r²SCAN+rVV10 predicts that the reaction O-H* + MoO2Br2 → O-MoO2Br* + HBr at a full inhibitor layer of (dimethylamino)trimethylsilane (bound by SiMe3(NMe2) + H* → SiC3H9* + C2H7N; 2.7 per nm²), less one molecule per cell, on amorphous Al2O3 film surface with an areal OH density of 7.2/nm² (1.11 nm² supercell) (remark: one patch of a glass that a learned potential made; the slab has a lower form) has a q_B(reacting O, TS) from Bader charge analysis of -1.25 e, a q_B(reacting H, TS) from Bader charge analysis of 0.47 e, a q_B(reacting Mo, TS) from Bader charge analysis of 2.51 e and a q_B(reacting Br, TS) from Bader charge analysis of -0.57 e.